BiCuOS (C222₁) by r²SCAN → mean Bader atomic volume of bismuth 18.8 Å³, mean Bader atomic volume of copper 19.3 Å³, mean Bader atomic volume of oxygen 12.4 Å³, mean Bader atomic volume of sulfur 26.2 Å³
alpha-As₂Te₃ by r²SCAN+rVV10 → stiffness coefficient c11 39.5 GPa, stiffness coefficient c12 8.2 GPa, stiffness coefficient c13 8.9 GPa, stiffness coefficient c22 92.6 GPa, stiffness coefficient c23 25.6 GPa, stiffness coefficient c33 43.2 GPa
Sr2Ca(BO3)2 (R-3m) by r²SCAN + SOC → SOC-induced valence-band spin splitting 0.00 meV, spin-splitting coefficient αVB 0.00 eV Å, magnitude of the conduction-band spin splitting 0.00 meV, linear spin-splitting coefficient of the conduction band 0.00 eV Å
PbTaSbO₆ (P3̄1c) by HSE → calculated Eg 3.0 eV
AuGe₁₃Si₁₇P (Pm) by r²SCAN → stiffness coefficient c46 -3.2 GPa
Y2Cu3Al (P63/mmc) by r²SCAN → energy width ΔE of the hyperbolic window 0.00 eV, average interband ε₂ between 800 and 2500 nm 38
Cu₄Au₄Zn₃ (Immm) by r²SCAN → mean Bader atomic volume of copper 11.7 Å³, mean Bader atomic volume of gold 19.0 Å³, mean Bader atomic volume of zinc 11.3 Å³
C₂₄H₁₈Cl₄Mn₂N₁₂ (P1̄) by r²SCAN+rVV10 → bulk modulus 15 GPa
YPd₃S₄ (Pm3̄n) by r²SCAN → g(EF) 0.42 per eV per atom
C₃₄H₁₈O₂ (C2) by r²SCAN+rVV10 → effective mass of electrons along the crystallographic b axis 4.0 m_0, electron effective mass at 2° from c* 19 m_0, me* at 2° from a 43 m_0
Y₈Te₃Se₃S (R3̄m) by r²SCAN+rVV10 → real part of the relative permittivity at 633 nm -3.3, absorptive part ε2 of the complex permittivity for 633 nm light 12
MnIn3Cl5 (I4/mcm) by HSE → calculated Eg 2.5 eV